intermediate in the aqueous oxidation of the Si-Sb bond of Si(OH)3-SbH2 (a cluster model of antimony-doped silicon) by H2O2, 3 further explicit waters, etchant at 1 mol/L, multistep oxidation; at this point: adduct | B3LYP-D4/C-PCM | Si(central)–Sb(leaving) bond length: 2.651 angstrom